Computed values

* Ca2SnSe4 (space group Cmmm): r²SCAN+rVV10 with independent particles and HSE06's gap, where absorption reaches 1 per μm photon energy at which the absorption coefficient reaches 1 μm⁻¹ 1.41 eV
* WS2 (space group R-3m): r²SCAN+D4 with independent particles and r²SCAN+D4's gap, where absorption reaches 1 per μm (remark: by direct transitions alone, 0.60 eV above the indirect gap) photon energy at which the absorption coefficient reaches 1 μm⁻¹ 1.93 eV
* NbOBr2 (space group P-1): an independent-particle absorption spectrum (r²SCAN+D4, shifted to HSE06's gap) (remark: by direct transitions alone, 0.31 eV above the indirect gap) photon energy at which the absorption coefficient reaches 1 μm⁻¹ 2.07 eV
* Rb3BN2 (space group R-3c), gap: HSE06, wavelength: 589, thickness: 500: r²SCAN with independent particles and HSE06's gap, where absorption reaches 1 per μm photon energy at which the absorption coefficient reaches 1 μm⁻¹ 3.58 eV
* wurtzite GaP (space group P63mc): r²SCAN with independent particles and r²SCAN's gap, where absorption reaches 1 per μm photon energy at which the absorption coefficient reaches 1 μm⁻¹ 2.50 eV
* K2MgZnP2 (space group Ibam): r²SCAN+rVV10 with independent particles and r²SCAN+rVV10's gap, where absorption reaches 1 per μm (remark: by direct transitions alone, 0.47 eV above the indirect gap) photon energy at which the absorption coefficient reaches 1 μm⁻¹ 2.08 eV
* Zn(HCO2)(OH) (space group Cc), gap: HSE06, wavelength: 589, thickness: 500: r²SCAN with independent particles and HSE06's gap, where absorption reaches 1 per μm (remark: by direct transitions alone, 0.14 eV above the indirect gap) photon energy at which the absorption coefficient reaches 1 μm⁻¹ 6.63 eV
* Cu2ZnGeSe4 (space group I-4), gap: HSE06, wavelength: 954, thickness: 500: r²SCAN with independent particles and HSE06's gap, where absorption reaches 1 per μm photon energy at which the absorption coefficient reaches 1 μm⁻¹ 1.12 eV